r2SCAN gives intermetallic Mg2Ti2Pt3 (R3m) a small-sphere absorption in water over the 400–700 nm range of 18 μm²/μm³ and a small-sphere absorption in water over the 700–1350 nm range of 3.7 μm²/μm³.